Simulation summary

SnZnS₂ (No. 186), ultrathin sheet, 3 layers / r²SCAN+rVV10 / cleavage energy E_cl 1.06 J/m^2
Ca₂RuGa₃ (No. 194), (101̄0) facet, 4.7 Å film / HSE06 hybrid DFT (remark: doubtful: it includes the strain energy of another functional's geometry) / specific surface energy 0.86 J/m^2
Ti₂NbAl₃ (No. 164), (112̄0) facet, 6.8 Å film / BEEF-vdW / mean density of states in a window of roughly ±0.2 eV centred on E_F 1.001 states/eV per atom
Hf₅Zr₃N₄ (No. 8) / PET-OMAD-S (machine-learned potential) / E_form -1.38 eV atom⁻¹
TiGeTe₄ (No. 36), ultrathin sheet, 1 layer / rVV10 / E_form -0.22 eV atom⁻¹
La2Pd4Ge3Si (P-4m2) / HISS / mean density of states in a window of roughly ±0.4 eV centred on E_F 0.379 states/eV per atom
tellurium (Te) (No. 221) / HSE06 hybrid DFT / mean density of states in a window of roughly ±0.2 eV centred on E_F 0.516 states/eV per atom / average band velocity magnitude at E_F 17.20 10⁵ m/s
LaTa₂Ir₂ (No. 139), Ni-on-Ir substitution (Ni(Ir)), 10% Ni / HSEsol / mean density of states in a window of roughly ±0.4 eV centred on E_F 0.504 states/eV per atom